At the r2SCAN+rVV10 with independent particles and HSE06's gap, at 589 nm level, orthorhombic CsAuS (Cmcm) shows a birefringence Δn at 589 nm for a photon energy below the direct gap of 0.416 and a n at 589 nm (for ħω < direct E$_g$) of 2.24. According to r2SCAN with independent particles and HSE06's gap, at 589 nm, hexagonal YSF has a birefringence Δn at 589 nm for a photon energy below the direct gap of 0.082 and a n at 589 nm (for ħω < direct E$_g$) of 2.16. According to r2SCAN with independent particles and HSE06's gap, at 589 nm, orthorhombic AgMoO$_2$(AsO$_4$) (P2$_1$2$_1$2$_1$) has a birefringence Δn at 589 nm for a photon energy below the direct gap of 0.226 and a n at 589 nm (for ħω < direct E$_g$) of 2.16. At the r2SCAN with independent particles and HSE06's gap, at 589 nm level, triclinic Sr$_8$Al$_{12}$O$_{21}$Te$_2$ (P1) shows a birefringence Δn at 589 nm for a photon energy below the direct gap of 0.356 and a n at 589 nm (for ħω < direct E$_g$) of 2.02. At the r2SCAN+rVV10 with independent particles and HSE06's gap, at 589 nm level, monoclinic KBr$_2$Cl (P2/m) (gap: HSE06, wavelength: 589, thickness: 500) shows a birefringence Δn at 589 nm for a photon energy below the direct gap of 1.700. According to r2SCAN with independent particles and HSE06's gap, at 589 nm, rhombohedral HgTiO$_3$ (R3c) has a birefringence Δn at 589 nm for a photon energy below the direct gap of 0.189 and a n at 589 nm (for ħω < direct E$_g$) of 2.64. At the r2SCAN with independent particles and HSE06's gap, at 589 nm level, orthorhombic Rb$_4$MgMoN$_4$ (I222) shows a birefringence Δn at 589 nm for a photon energy below the direct gap of 0.229 and a n at 589 nm (for ħω < direct E$_g$) of 2.18. At the r2SCAN with independent particles and HSE06's gap, at 589 nm level, K2Cd(SeO3)2 (R-3m) shows a birefringence Δn at 589 nm for a photon energy below the direct gap of 0.155 and a n at 589 nm (for ħω < direct E$_g$) of 1.80. According to r2SCAN with independent particles and HSE06's gap, at 589 nm, NaCl-type BaO has a birefringence Δn at 589 nm for a photon energy below the direct gap of 0.000 and a n at 589 nm (for ħω < direct E$_g$) of 1.97. At the r2SCAN+rVV10 with independent particles and HSE06's gap, at 589 nm level, triclinic ICl$_3$ (P$\bar{1}$) shows a birefringence Δn at 589 nm for a photon energy below the direct gap of 1.012 and a n at 589 nm (for ħω < direct E$_g$) of 2.37. According to r2SCAN with independent particles and HSE06's gap, at 589 nm, monoclinic CsInF$_2$ (C2/c) has a birefringence Δn at 589 nm for a photon energy below the direct gap of 0.230 and a n at 589 nm (for ħω < direct E$_g$) of 1.95. According to r2SCAN+rVV10 with independent particles and HSE06's gap, at 589 nm, trigonal ordered Sn$_{1.5}$Si$_{0.5}$SF$_3$ (P31m) has a birefringence Δn at 589 nm for a photon energy below the direct gap of 0.217 and a n at 589 nm (for ħω < direct E$_g$) of 2.58. According to r2SCAN+rVV10 with independent particles and HSE06's gap, at 589 nm, orthorhombic Mg$_2$ZnBN$_3$ (Pmmm) has a birefringence Δn at 589 nm for a photon energy below the direct gap of 0.262 and a n at 589 nm (for ħω < direct E$_g$) of 2.06. At the r2SCAN+rVV10 with independent particles and HSE06's gap, at 589 nm level, wurtzite ZnO (P63mc) shows a birefringence Δn at 589 nm for a photon energy below the direct gap of 0.003 and a n at 589 nm (for ħω < direct E$_g$) of 2.05. According to r2SCAN with independent particles and HSE06's gap, at 589 nm, monoclinic Hg$_3$TiGeF$_{10}$ (P2$_1$) has a birefringence Δn at 589 nm for a photon energy below the direct gap of 0.492 and a n at 589 nm (for ħω < direct E$_g$) of 1.95. At the r2SCAN+rVV10 with independent particles and HSE06's gap, at 589 nm level, rock-salt BaS shows a birefringence Δn at 589 nm for a photon energy below the direct gap of 0.000 and a n at 589 nm (for ħω < direct E$_g$) of 2.19. At the r2SCAN+rVV10 with independent particles and HSE06's gap, at 589 nm level, orthorhombic GaO (Imm2) shows a birefringence Δn at 589 nm for a photon energy below the direct gap of 0.236 and a n at 589 nm (for ħω < direct E$_g$) of 2.05. According to r2SCAN with independent particles and HSE06's gap, at 589 nm, monoclinic Na$_2$Lu$_2$B$_2$TeO$_{10}$ (P2$_1$/c) has a birefringence Δn at 589 nm for a photon energy below the direct gap of 0.016 and a n at 589 nm (for ħω < direct E$_g$) of 1.80. According to r2SCAN+rVV10 with independent particles and HSE06's gap, at 589 nm, Ca2HfTiN4 (Pmm2) has a birefringence Δn at 589 nm for a photon energy below the direct gap of 0.131 and a n at 589 nm (for ħω < direct E$_g$) of 2.78. At the r2SCAN with independent particles and HSE06's gap, at 589 nm level, monoclinic AgMgF$_5$ (P2$_1$/m) shows a birefringence Δn at 589 nm for a photon energy below the direct gap of 0.467 and a n at 589 nm (for ħω < direct E$_g$) of 1.71. At the r2SCAN with independent particles and HSE06's gap, at 589 nm level, orthorhombic Zr$_3$O$_3$N$_2$ (Cmcm) shows a birefringence Δn at 589 nm for a photon energy below the direct gap of 0.189 and a n at 589 nm (for ħω < direct E$_g$) of 2.32. According to r2SCAN+rVV10 with independent particles and HSE06's gap, at 589 nm, trigonal CsAu$_3$Te$_2$ (P$\bar{3}$m1) has a birefringence Δn at 589 nm for a photon energy below the direct gap of 0.096 and a n at 589 nm (for ħω < direct E$_g$) of 2.98. At the r2SCAN+rVV10 with independent particles and HSE06's gap, at 589 nm level, monoclinic ordered GeI$_{0.5}$Cl$_{1.5}$ (P2$_1$/m) shows a birefringence Δn at 589 nm for a photon energy below the direct gap of 0.380 and a n at 589 nm (for ħω < direct E$_g$) of 2.40. At the r2SCAN with independent particles and HSE06's gap, at 589 nm level, tetragonal Ba$_3$MgTe$_2$F$_4$ (I$\bar{4}$m2) shows a birefringence Δn at 589 nm for a photon energy below the direct gap of 0.067 and a n at 589 nm (for ħω < direct E$_g$) of 2.11.